Computed values

Crystal & Symmetry & Case & Method & Heat of solution of Cd on V's site [eV] & Heat of solution of Cd on V's site at saturation [eV] & Change of volume by one atom of Cd on V's site [Å³] & Binding energy of Cd on V's site with a vacancy [eV] \\
\hline
V2C & P-3m1 & dilute Cd solute & r2SCAN & 3.50 & 3.50 & 6.6 & 1.70 \\